First-principles data

Crystal	Space group	Case	Method	Remark	Result
K$_4$InBrCl$_4$	Cm	(001) plane strained biaxially by +2.4%	PBEsol	-	hole mass (harmonic mean over directions) 1.004 m_e; energy relative to the unstrained cell 3.028 meV/atom; mean in-plane stress, positive in tension 0.768 GPa
Mg$_2$PbCl$_6$	P$\bar{3}$1m	(0001) plane strained biaxially by -1.5%	TM	doubtful	hole mass (harmonic mean over directions) 1.392 m_e
K2NiF4-type Ca2GeO4	I4/mmm	+0.75% biaxial strain in the (100) plane	WC	-	hole mass (harmonic mean over directions) 1.250 m_e
CClN	I4mm	at a pressure of 4.5 GPa	BLYP+D3	-	hole mass (harmonic mean over directions) 1.169 m_e
SrCuInS3	Cmcm	-	PBEsol	doubtful	hole mass (harmonic mean over directions) 0.745 m_e
LaTaO4	Cmc21	+0.75% shear strain between [001] and [100]	r2SCAN	doubtful	hole mass (harmonic mean over directions) 2.561 m_e
MgBeZn2Te4	P3m1	-	AM05	-	hole mass (harmonic mean over directions) 0.327 m_e
GeBrF$_3$	Cmc2$_1$	at a pressure of 3 GPa	LDA	doubtful	hole mass (harmonic mean over directions) 1.538 m_e
PbBi2O6	P-31m	-	WC	-	hole mass (harmonic mean over directions) 0.603 m_e
SnMgSSe	-	nanosheet, strained +0.75% along both in-plane axes	r2SCAN	-	hole mass (harmonic mean over directions) 1.589 m_e; energy relative to the unstrained cell 1.196 meV/atom; mean in-plane stress, positive in tension 0.750 N/m
LaLuCu2O4	P-3m1	-	r2SCAN	doubtful	hole mass (harmonic mean over directions) 2.433 m_e
C$_4$H$_8$N$_2$S$_2$	C2/c	-	rVV10	-	hole mass (harmonic mean over directions) 2.884 m_e
HfZrPdS6	P1	-1% biaxial strain in the (010) plane	rev-vdW-DF2	doubtful	hole mass (harmonic mean over directions) 1.486 m_e
ScAlPAs	Cm	-	r2SCAN	-	hole mass (harmonic mean over directions) 0.500 m_e; median energy of the optical transitions 3.128 eV
CI$_2$OS	P2$_1$/c	-	rMS-RPBEl	-	hole mass (harmonic mean over directions) 1.470 m_e
BiSbO$_4$	I4$_1$/amd	-	r2SCAN	-	hole mass (harmonic mean over directions) 0.715 m_e; shear modulus (Hill average) 36.95 GPa; Young's modulus (Hill average) 100.6 GPa; elastic constant C11 199.8 GPa; elastic constant C12 49.19 GPa
PbZn$_4$Se$_2$Te$_3$	I$\bar{4}$m2	-	r2SCAN	-	hole mass (harmonic mean over directions) 0.664 m_e
CsNiIrCl$_6$	P312	-	HLE17	doubtful	hole mass (harmonic mean over directions) 4.269 m_e
C12H16NiO2S8	P-1	-	r2SCAN+D3(BJ)	doubtful	hole mass (harmonic mean over directions) 1.649 m_e
Sc$_3$Ga$_2$Al$_3$P$_8$	Cmm2	(001) plane strained biaxially by +1.6%	TPSS	-	hole mass (harmonic mean over directions) 1.602 m_e
Na2SrSe2	P-3m1	+1% biaxial strain in the (11-20) plane	PBEsol	-	hole mass (harmonic mean over directions) 0.626 m_e; energy relative to the unstrained cell 0.723 meV/atom; mean in-plane stress, positive in tension 0.585 GPa
La2Si2O7	C2/m	-	PBEsol	doubtful	hole mass (harmonic mean over directions) 1.259 m_e
Y$_3$ScO$_6$	R$\bar{3}$	-	r2SCAN	doubtful	hole mass (harmonic mean over directions) 1.555 m_e
Cd$_3$SbBr$_3$	Pm	-	r2SCAN	-	hole mass (harmonic mean over directions) 0.248 m_e